When Si: silicon with 2 Si and 1 Sn added, structure 12b153 is calculated with PBEsol, the energy change from the start is 0.63 eV.